Simulation summary

crystal; space group; case; method; remark; result
Ca2SiF8; C2/m; on the lattice of Sr2SiF8; GGA-PBEsol; -; static dielectric constant 13
ReMoS3Te; P3m1, #156; at 6 GPa; rVV10; without LO-TO splitting; highest zone-center phonon 443 cm-1
Fe6SnPb5; Imm2, #44; -; GGA-PBEsol; -; bulk modulus 82 GPa
CoPt3; C2/m, #12; -; PET-OMat-S (machine-learned potential); -; formation energy 0.0 eV/atom
ordered Sr1.5Ca0.5HgGe; P-4m2, #115; -; HSE06; -; calculated band gap 0.2 eV
Sc3Au2Zn3; P-62m, #189; -; r²SCAN; doubtful: the k-mesh, or the interpolation on it, may be too coarse; "lattice constant a 7.027 Å; lattice constant c 3.523 Å"
AgAuCd2Ga2Te6; P1, #1; -; r²SCAN; -; "density 6.195 g/cm³; mean distance to the nearest neighbour 2.682 Å; lattice constant a 7.755 Å; lattice constant b 7.761 Å; lattice constant c 7.826 Å; mean distance from Ag to its 4 nearest neighbours 2.773 Å"
CoCuAl2; Cmme, #67; -; MS0; -; formation energy -0.4 eV/atom